atomic H adsorbed on TiN(111), with a full layer of F in the places of the next N, coverage 1.08 per nm² by r²SCAN+rVV10 (remark: an idealized termination; a bond of the surface opens) -> shortest H_ads–Ti_surf bond distance 1.77 Å